Calculations on a SOD-magnesium monoxide(001) slab (9.4 Å thick film) with DFT-PBE yield an E_vac − E_VBM of 4.38 eV. As measured, MgO (Fm-3m) has an ionisation energy of 6.7 eV (MIES). With DFT-PBE, we obtain for a β-trisilicon tetranitride(0001) slab (7.3 Å thick film) an E_vac − E_VBM of 5.78 eV.